First-principles data

Task: estimate the LAK on r2SCAN geometries result for an O atom (bonded to 1 Ga and 2 Zn; to 1 In, 1 Ga and 1 Zn without the defect; 1.63 Å from the defect) at an O vacancy (charge +2; the missing O was bonded to 1 In, 2 Ga and 1 Zn; nearest metals Ga at 1.9 Å, Ga at 2.0 Å, Zn at 2.1 Å, In at 2.5 Å and Zn at 3.7 Å) in low-density non-crystalline InGaZnO4 (mass density 5.24 g/cm³) (remark: such values missed their lab check; a learned potential made the glass; includes a lasting rearrangement of the glass).
Answer: ¹⁷O C_Q 5.27 MHz

Q: What does HSE06 on r2SCAN geometries give for an O atom (bonded to 1 In, 1 Ga and 2 Zn at 1.87 to 2.20 Å) in In-Ga-Zn oxide (amorphous, 3:2:1 metal atomic ratio) (pristine, quenched model 1) (remark: such values missed their lab check; a learned potential made the glass)?
A: The ¹⁷O C_Q is -2.25 MHz.

Task: estimate the HSE06 on r2SCAN geometries result for an O atom (bonded to 2 In and 2 Ga; 3.69 Å from the defect) at interstitial H (charge +1; as a hydroxyl; nearest metals Zn at 2.3 Å, Zn at 2.6 Å, Zn at 2.7 Å, In at 2.8 Å and In at 2.8 Å) in In-Ga-Zn oxide (amorphous, 4:2:3 metal atomic ratio) (remark: such values missed their lab check; a learned potential made the glass).
Answer: ¹⁷O C_Q 2.55 MHz

Q: What does HSE06 on r2SCAN geometries give for an O atom (bonded to 3 In; 3.11 Å from the defect) at an O vacancy (charge 0; the missing O was bonded to 3 In and 1 Ga; nearest metals Ga at 1.6 Å, In at 1.9 Å, In at 2.4 Å, In at 2.4 Å and Ga at 3.5 Å) in In-Ga-Zn oxide (amorphous, 2:1:2 metal atomic ratio) (remark: such values missed their lab check; a learned potential made the glass)?
A: The ¹⁷O C_Q is 6.51 MHz.